Simulation summary

K2Cu2SiC3 (I4mm) | rVV10 | average electron effective mass: 0.47 m₀
potassium metaniobate (KNbO₃) (Pm, #6) | DFT-r2SCAN | calculated widest gap in the density of states around EF: 2.493 eV | calculated E_gap (HOMO-LUMO): 2.493 eV
Ta₂Ge (Pnma, #62), silicon substituting for germanium (SiGe), on 1 of 8 sublattice sites | SOGGA11 (remark: doubtful: it includes the strain energy of another functional's geometry) | substitution energy: -0.25 eV
ZnN6 (C2), neutral N vacancy (site 6 of 8), 42-atom cell | DFT-PBEsol | net spin magnetisation per cell: 1 Bohr magnetons | maximum atom-resolved spin moment: 0.169 Bohr magnetons
Ti₃Ag (P4/nmm, #129), (100) facet, d_slab = 8.6 Å | DFT-PBEsol | work function Φ: 3.60 eV
MnFe₇Pd₆Ni₂ (C2, #5) | DFT-PBEsol | density: 9.809 g/cm3 | average distance from each atom to its closest neighbor: 2.587 Å | a: 5.254 Å | b: 14.74 Å | c: 5.254 Å | ∠(a, c) of the conventional cell: 90.11 deg
CeNiB₄ (I4/mmm, #139), neutral antisite nickel on the boron sublattice (NiB) (3-fold site), pure-element reservoirs, 24-atom supercell | DFT-PBEsol | formation energy: 1.69 eV
NiPtO₃ (R3̄, #148), (112̄0) facet, d_slab = 5.1 Å | DFT-r2SCAN (remark: not the ground state) | calculated VBM–CBM gap: 0.00 eV
strontium orthovanadate (Sr₃V₂O₈) (R3̄m, #166), rubidium substituting for strontium (Rb_{Sr}) (6-fold site), on 1 of 12 sublattice sites | DFT-PBEsol | net spin magnetisation per cell: 0.994 Bohr magnetons | maximum atom-resolved spin moment: 0.057 Bohr magnetons
Cd2STe (I-42d), neutral Cd interstitial, 40-atom cell | SOGGA | calculated widest gap in the density of states around EF: 0.398 eV | calculated E_gap (HOMO-LUMO): 0.358 eV
PtNi2Cu5 (Pbam), Co substituting for Ni, 1 in 8 | DFT-r2SCAN | a: 5.111 Å | b: 10.21 Å | c: 3.605 Å | average distance from the dopant site to its 12 nearest neighbors: 2.565 Å | atomic volume change ΔΩ/Ω0: 0.532 %
Ta₂V₂CN₃ (P3m1, #156), neutral native carbon interstitial (Cᵢ), supercell size: 32 atoms | DFT-PBEsol | density of states N(E) averaged over approximately EF ± 0.4 eV: 0.562 states/eV per atom
AgTlS2 (C2/m) | DFT-PBEsol | Debye characteristic temperature from elastic data: 200.2 K
ScCo₆Ge₆ (P6/mmm, #191), (101̄1) facet, d_slab = 11.3 Å | DFT (LDA) | density of states N(E) averaged over approximately EF ± 0.2 eV: 0.718 states/eV per atom
BaSr₂RuSb₂O₆ (P3m1, #156) | DFT-PBEsol | formation energy from the elements: -1.78 eV/atom
Ti₂Ru₅Al₃ (P2/m, #10) | DFT-PBEsol | Debye characteristic temperature from elastic data: 502.5 K
Hf₃TaSe₄Te₄ (Cm, #8), two-dimensional (2D) nanosheet, 1 ML | r2SCAN+D3(BJ) | energy of cleavage: 0.36 J/m²
sodium manganese trichloride (NaMnCl₃) (R3̄, #148) | DFT (LDA) | maximum atom-resolved spin moment: 4.284 Bohr magnetons
Co₂NiCuAl₄ (Pmm2, #25), rhodium substituting for cobalt (RhCo) (site 1 of 2), on 1 of 8 sublattice sites | DFT-HSE06 | density of states N(E) averaged over approximately EF ± 0.4 eV: 0.205 states/eV per atom
Sr₃AuIn₃Ge₂ (P6̄2m, #189), (101̄0) facet, d_slab = 6.5 Å | DFT-HSE06 (remark: doubtful: it includes the strain energy of another functional's geometry) | γ_surf: 0.85 J/m²
CaLa₂Te₃ (P3̄m1, #164), neutral native lanthanum interstitial (Laᵢ), supercell size: 24 atoms | DFT-r2SCAN | density of states N(E) averaged over approximately EF ± 0.4 eV: 0.564 states/eV per atom
MoGaO4 (I41md) | HSE03 | net magnetization: 0.17 Bohr magnetons per atom
Tl₂PtCl₄Br₂ (I4/mmm, #139) | DFT-r2SCAN | average electron effective mass: 0.57 m₀
Ti₆NiBi₂ (P31m, #157), neutral interstitial oxygen (Oᵢ), supercell size: 27 atoms | DFT-r2SCAN | largest atomic shift in the host crystal: 0.145 Å
YFeB (P4/nmm, #129), (100) facet, d_slab = 7.0 Å | DFT-PBEsol | work function Φ: 3.80 eV
CaAu₁₀Ag₂ (P1̄, #2), neutral antisite gold on the silver sublattice (AuAg), supercell size: 26 atoms | SOGGA11 | density of states N(E) averaged over approximately EF ± 0.4 eV: 0.256 states/eV per atom
ScPS4, Sn substituting for Sc in a sheet, 1 in 6 | DFT-HSE06 (remark: doubtful) | E_vac − E_VBM: 6.10 eV
trihafnium tetranitride (Hf₃N₄) (R3̄m, #166), (112̄0) facet, d_slab = 5.1 Å | DFT-r2SCAN | calculated VBM–CBM gap: 0.83 eV [lab value: bulk Hf3N4 (cubic Th3P4 type, I-43d): band gap 1.8 eV (nearly direct; spectroscopy combined with theory, soft X-ray spectroscopy)]
ordered SnMoS₂.₅Se₁.₅ (Cm, #8), two-dimensional (2D) nanosheet, 2-layer | HISS | calculated VBM–CBM gap: 0.84 eV
Au₃Ag₄ (C2/m, #12), (100) facet, d_slab = 12.3 Å | r2SCAN+rVV10 | work function Φ: 4.85 eV
K3HWOS4 (Pmn21), I substituting for S (site 2 of 3), 1 in 16 | PBE0 (remark: doubtful) | calculated widest gap in the density of states around EF: 2.280 eV
CuInTe2 (I-42d), Mo substituting for In, 1 in 8 | DFT-r2SCAN | substitution energy: 2.65 eV